First-principles data

ordered Sn0.75Ge0.25O2 in Cmmm, No. 65 | HSE06 hybrid DFT | theoretical bandgap energy 2.87 eV
anatase TiO2 in I41/amd, -0.8% uniaxial strain along [001] | DFT-LDA | strain energy 0.237 meV per atom | uniaxial stress (+ tensile, − compressive) -0.874 GPa
cadmium diphosphide in Pna2_1, No. 33, -1.2% (001) biaxial strain | M05-2X | theoretical bandgap energy 4.00 eV; vs experiment: unstrained CdP2 (phase not stated): band gap = 2.02 eV
Ca6HfSe7S in I4mm, No. 107 | r2SCAN meta-GGA | average high-frequency dielectric constant 5.143 | long-wavelength index of refraction (isotropic average) 2.268 | optical birefringence (extraordinary minus ordinary) -0.002
MgInI2Cl in P4/mmm, No. 123 | vdW-DF | V/N 36.4 A^3/atom
Cd3Pt4In in I4/mmm, No. 139 | DFT (PBEsol) (remark: without LO-TO splitting) | highest optical phonon frequency at Γ 183 cm⁻¹
ZrSn3Se8 in P2/m, No. 10, in the unit cell of VSn3Se8 | r2SCAN meta-GGA | density of electronic states g(E) within roughly 0.4 eV on either side of the Fermi level 0.203 states/eV per atom
Mg2Pd3Sb in P-3m1, No. 164, +2.4% (0001) biaxial strain | r2SCAN meta-GGA | lowest zone-center optical phonon frequency (negative if imaginary) 57.92 cm⁻¹
Ag6Ga in C2/m, No. 12 | r2SCAN meta-GGA | average of the 12 shortest interatomic distances from the Ga site 2.880 Å
PbCdSn2Se4 in P2/m, +1.5% uniaxial strain along [100] | GAM | strain energy 0.854 meV per atom | uniaxial stress (+ tensile, − compressive) 0.679 GPa
BaGa4Si3 in P4/mmm, No. 123, in the unit cell of BaGa4Al3 | SG4 | density of electronic states g(E) within roughly 0.2 eV on either side of the Fermi level 0.348 states/eV per atom
CaWF6 in P312 | r2SCAN+SOC | density of electronic states g(E) within roughly 0.2 eV on either side of the Fermi level 1.342 states/eV per atom
ordered Ga0.5Al0.5Te in Pnma, No. 62 | DFT (PBEsol) | V/N 28.2 A^3/atom
Hf2MoSiC4 in P3m1 | AM05 | heat of formation 0.08 eV atom⁻¹
CaTi2O5 in Pmmn | GW (G0W0@HSE06) | theoretical Eg^dir 5.909 eV
SrCa2Cd3O6 in C2/m, No. 12 | MACE-MPA-0+D3(BJ) (machine-learned potential) | polycrystalline transverse sound velocity 3.012 km s⁻¹ | Debye temperature from elastic constants 415.3 K
ordered Sc0.5In0.5WN3 in Pm, No. 6, -1% (100) biaxial strain | DFT (PBEsol) (remark: without LO-TO splitting) | highest optical phonon frequency at Γ 962 cm⁻¹
La3Y3Zn3AlIn2 in Imm2, No. 44 | HSE06 hybrid DFT | heat of formation -0.47 eV atom⁻¹
HfNb2VC4 in P4/mmm | TM | V/N 10.9 A^3/atom
ordered CdSn0.5Si0.5P2 in I-4, No. 82, -1.2% (110) biaxial strain | r2SCAN meta-GGA | strain energy 2.886 meV per atom | mean in-plane stress σ∥ (positive = tensile) -1.664 GPa
Mg2ScZrAu2Cu2 in P-4m2, No. 115 | vdW-DF3-opt1 (remark: doubtful: it includes the strain energy of another functional's geometry) | heat of formation -0.47 eV atom⁻¹
K2AuH5 in I4mm, No. 107 | TASK (remark: doubtful) | reciprocal of the direction-averaged inverse hole effective mass 2.595 m_0
ZrTe2 in R-3m | r2SCAN+D3(BJ)-ATM+SOC | density of electronic states g(E) within roughly 0.2 eV on either side of the Fermi level 0.236 states/eV per atom | mean Fermi speed 4.367 10⁵ m/s
AuRhO2 in P6_3/mmc, No. 194 | HSE06 hybrid DFT | theoretical Eg^dir 2.648 eV